Computed values

CCSD(T) with measured sublimation enthalpies run on reaction RhCl(PF3)2(g) + 1/2 H2O2(g) → Rh(s) + 2 PF3(g) + 1/2 O2(g) + HCl(g) finished: reaction enthalpy at 298 K = 0.42 eV
CCSD(T) with measured sublimation enthalpies and rev-vdW-DF2's formation energy of the solid run on the reaction 2 Ru(tmm)(CO)3(g) + 3 SiH4(g) → Ru2Si3(s) + 4 C2H2(g) + 6 CO(g) + 8 H2(g), tmm: trimethylenemethane finished: reaction enthalpy at 298 K = 6.90 eV
ωB97M-V with measured sublimation enthalpies run on reaction Ir(EtCp)(chd)(g) + 35/2 H2(g) → Ir(s) + 13 CH4(g), chd: 1,3-cyclohexadiene (remark: this method missed its lab check) finished: reaction enthalpy at 298 K = -12.72 eV
ωB97M-V with measured sublimation enthalpies run on the reaction MoF6(g) + 3 H2(g) → Mo(s) + 6 HF(g) (remark: this method missed its lab check) finished: reaction enthalpy at 298 K = -0.62 eV
ωB97M(2) with measured sublimation enthalpies and rev-vdW-DF2's formation energy of the solid run on reaction Co(iPr-dad)2(g) + 1/3 Si3H8(g) → CoSi(s) + 2 CH3CH(CH3)NCCHNC(CH3)CH3(g) + 10/3 H2(g), iPr-dad: 1,4-diisopropyl-1,4-diazabutadiene (remark: the same calculation in ωB97M-V missed its lab check) finished: reaction enthalpy at 298 K = 2.37 eV
ωB97M-V with measured sublimation enthalpies and rev-vdW-DF2's formation energy of the solid run on reaction Ru(CO)4(g) + 3 [AlH(CH3)2]2(g) → RuAl6(s) + 4 CO(g) + 3 H2(g) + 12 CH3(g) (remark: this method missed its lab check) finished: reaction enthalpy at 298 K = 21.07 eV
ωB97M(2) with measured sublimation enthalpies and rev-vdW-DF2's formation energy of the solid run on the reaction Mo(C6H6)2(g) + 2 SiH3CH3(g) → MoSi2(s) + 2 C6H6(g) + C2H2(g) + 5 H2(g) (remark: the same calculation in ωB97M-V missed its lab check) finished: reaction enthalpy at 298 K = 0.62 eV
ωB97M-V with measured sublimation enthalpies and rev-vdW-DF2's formation energy of the solid run on reaction TaCp(CO)4(g) + 5/2 SiH2Cl2(g) → TaSi2(s) + 1/2 SiCl2(g) + 5/2 C2H2(g) + 4 CO(g) + 1/2 H2(g) + 4 HCl(g) (remark: this method missed its lab check) finished: reaction enthalpy at 298 K = 9.01 eV
ωB97M(2) with measured sublimation enthalpies and rev-vdW-DF2's formation energy of the solid run on net deposition reaction WCl6 (g) + 5 SiH2I2 (g) -> WSi2 (s) + 3 SiCl2 (g) + 10 HI (g) (remark: the same calculation in ωB97M-V missed its lab check) finished: reaction enthalpy at 298 K = 5.35 eV
CCSD(T) with measured sublimation enthalpies run on the reaction Ru(CH2CHCHCH2)(CO)3(g) + 4 NH3(g) → Ru(s) + 4 HCN(g) + 3 CO(g) + 7 H2(g) finished: reaction enthalpy at 298 K = 7.98 eV
ωB97M-V with measured sublimation enthalpies and rev-vdW-DF2's formation energy of the solid run on reaction Al(CH3CH(CH2)CH3)3(g) + IrH(PF3)4(g) → IrAl(s) + 3 CH3C(CH2)CH3(g) + 4 PF3(g) + 2 H2(g) (remark: this method missed its lab check) finished: reaction enthalpy at 298 K = 2.62 eV
CCSD(T) with measured sublimation enthalpies and rev-vdW-DF2's formation energy of the solid run on reaction 3 Mo(CO)6(g) + 2 SiH2Cl2(g) → Mo3Si(s) + SiCl4(g) + 18 CO(g) + 2 H2(g) finished: reaction enthalpy at 298 K = 6.20 eV
ωB97M-V with measured sublimation enthalpies and rev-vdW-DF2's formation energy of the solid run on reaction Ru(EtCp)2(g) + [Al(CH3)2Cl]2(g) → RuAl(s) + Al(CH3)Cl2(g) + 2.12 cyclo[C(CHCH3)CHCHCHCH](g) + 7/10 H2(g) + 2.16 CH4(g) (remark: this method missed its lab check) finished: reaction enthalpy at 298 K = 2.08 eV
CCSD(T) with measured sublimation enthalpies and rev-vdW-DF2's formation energy of the solid run on reaction 3 IrCp(CO)2(g) + 10 SiH2I2(g) → Ir3Si5(s) + 3 CpH(g) + 5 SiI4(g) + 6 CO(g) + 17/2 H2(g) finished: reaction enthalpy at 298 K = -3.22 eV
CCSD(T) with measured sublimation enthalpies and rev-vdW-DF2's formation energy of the solid run on reaction Ru(chd)(CO)3(g) + SiCl4(g) + H2(g) → RuSi(s) + C6H6(g) + 3 CO(g) + 4 HCl(g), chd: 1,3-cyclohexadiene finished: reaction enthalpy at 298 K = 3.24 eV
CCSD(T) with measured sublimation enthalpies and rev-vdW-DF2's formation energy of the solid run on reaction Rh(CH2CHCH2)3(g) + Al(CH3)3(g) + 7/3 H2(g) → RhAl(s) + 29/9 CH3CHCH2(g) + 7/3 CH4(g) finished: reaction enthalpy at 298 K = -5.28 eV
ωB97M(2) with measured sublimation enthalpies and rev-vdW-DF2's formation energy of the solid run on the reaction Cu(acac)2(g) + 2 [Al(N(CH3)2)3]2(g) + 4 H2(g) → CuAl2(s) + 2 Al(N(CH3)2)2(acac)(g) + 8 HN(CH3)2(g), acac: acetylacetonate (remark: the same calculation in ωB97M-V missed its lab check) finished: reaction enthalpy at 298 K = 1.34 eV
ωB97M(2) with measured sublimation enthalpies and rev-vdW-DF2's formation energy of the solid run on the reaction 12 Al(CH3)2Cl(g) + ScI3(g) → Al3Sc(s) + 6 Al(CH3)Cl2(g) + 3 AlI(g) + 18 CH3(g) (remark: the same calculation in ωB97M-V missed its lab check) finished: reaction enthalpy at 298 K = 36.23 eV
ωB97M-V with measured sublimation enthalpies and rev-vdW-DF2's formation energy of the solid run on reaction Co(EtCp)2(g) + 2 SiH3N(CH3)2(g) → CoSi2(s) + 2 cyclo[C(CHCH3)CHCHCHCH](g) + 2 HN(CH3)2(g) + 3 H2(g) (remark: this method missed its lab check) finished: reaction enthalpy at 298 K = 0.59 eV
ωB97M-V with measured sublimation enthalpies and rev-vdW-DF2's formation energy of the solid run on the reaction 31 Ni(Me-amd)2(g) + 12 SiH4(g) → Ni31Si12(s) + 62 CH3NC(CH3)NCH2(g) + 55 H2(g), Me-amd: N,N'-dimethylacetamidinate (remark: this method missed its lab check) finished: reaction enthalpy at 298 K = 19.42 eV
CCSD(T) with measured sublimation enthalpies and rev-vdW-DF2's formation energy of the solid run on overall reaction Ni(CO)4(g) + 4 SiH3Cl(g) = NiSi2(s) + 2 SiCl2(g) + 4 CO(g) + 6 H2(g) finished: reaction enthalpy at 298 K = 3.18 eV
ωB97M-V with measured sublimation enthalpies and rev-vdW-DF2's formation energy of the solid run on the reaction RhF6(g) + 5 SiH2I2(g) → RhSi(s) + 3/2 SiF4(g) + 5/2 SiI4(g) + 5 H2(g) (remark: this method missed its lab check) finished: reaction enthalpy at 298 K = -20.20 eV
CCSD(T) with measured sublimation enthalpies and rev-vdW-DF2's formation energy of the solid run on the reaction Pt(CH3)2(cod)(g) + SiH4(g) → PtSi(s) + 5 C2H2(g) + 6 H2(g), cod: 1,5-cyclooctadiene finished: reaction enthalpy at 298 K = 8.99 eV
ωB97M-V with measured sublimation enthalpies run on reaction 4 Al(C2H5)3(g) + TiCl4(g) → Ti(s) + 4 Al(C2H5)2Cl(g) + 4 C2H4(g) + 2 H2(g) (remark: this method missed its lab check) finished: reaction enthalpy at 298 K = 2.03 eV